Within MACE-MPA-0 (machine-learned potential), Ti8Si5Ge3 in Cm is found to have a V/N of 15.3 Å³ per atom.
Within PBEsol, GdZnTl in P63/mmc (-0.8% biaxial strain in the (0001) plane) is found to have a lattice strain perpendicular to the (0001) planes of 0.947 %.
Pt2SSe3 in P21/m was studied in PBE (remark: doubtful: it includes the strain energy of another functional's geometry), where its formation energy equals -0.34 eV atom⁻¹.
Within SevenNet-0 (machine-learned potential), MnFeSn in P63/mmc (remark: without LO-TO splitting) is found to have a maximum zone-center phonon frequency (no LO-TO splitting) of 224 cm^-1.
N4NbTa2Ti in P2/m, No. 10 (under an applied pressure of 3 GPa) was studied in PBE, where its electronic DOS in a window of about ±0.2 eV centered on the Fermi energy equals 0.429 states/eV per atom.
Within PBE, alpha-aluminum fluoride is found to have an a-axis lattice constant of 5.053 Å, a c-axis lattice parameter of 12.61 Å, a density of 3.000 g cm⁻³ and a nearest-neighbor distance averaged over all atoms of 1.822 Å. Experiment gives it a = 4.92, c = 12.48 Å (D0_14) and a density of 3.1 g/cm³ (trigonal).
Within SevenNet-0 (machine-learned potential), Cd3HgTe4 in Pm is found to have a V/N of 36.6 Å³ per atom.
Within PET-MAD-S 1.6 (machine-learned potential), ordered Si0.5Sn0.5 in P6_3mc, No. 186 (initial space group P63mc, form 1) is found to have a V/N of 27.4 Å³ per atom.